DFT results

LaYAu2Ge2 (P3m1) / DFT (r2SCAN) / mean atoms-in-molecules (AIM) basin volume for La 22.3 Å³ / mean atoms-in-molecules (AIM) basin volume for Y 15.2 Å³ / mean atoms-in-molecules (AIM) basin volume for Au 26.3 Å³ / mean atoms-in-molecules (AIM) basin volume for Ge 22.1 Å³
Mg₃Rh₃Ga₂B (P-62m) / DFT (r2SCAN) / mean atoms-in-molecules (AIM) basin volume for Mg 5.2 Å³ / mean atoms-in-molecules (AIM) basin volume for Rh 20.6 Å³ / mean atoms-in-molecules (AIM) basin volume for Ga 20.2 Å³ / mean atoms-in-molecules (AIM) basin volume for B 8.7 Å³